{"compound": "A15 Mo₃Ge", "system": "In_Ge, substituted fraction x = 1/8", "method": "optPBE-vdW", "remark": "doubtful: the average over energy may be far from the value at the Fermi level itself, and can even change the other way", "electronic DOS in a window of about ±0.4 eV centered on the Fermi energy [states/eV per atom]": 0.539}
{"compound": "tetragonal Ga₆CoBa", "space_group": "P4/mmm, tetragonal", "system": "Zn_Ga (next to 5 Ga), x_Zn = 8.33%", "method": "SOGGA", "electronic DOS in a window of about ±0.4 eV centered on the Fermi energy [states/eV per atom]": 0.537}
{"compound": "monoclinic SnRh₂YMgSi", "space_group": "C2/m, monoclinic", "method": "r2SCAN meta-GGA", "electronic DOS in a window of about ±0.4 eV centered on the Fermi energy [states/eV per atom]": 0.434, "energy of mixing ΔE_mix (reference states: MgYRh₂Sn₂ and MgYRh₂Si₂, both in space group P3̄m1) [meV/atom]": -15.33}
{"compound": "tetragonal ZnAuYLa", "space_group": "P4mm, tetragonal", "method": "DFT (PBEsol)", "electronic DOS in a window of about ±0.4 eV centered on the Fermi energy [states/eV per atom]": 0.879}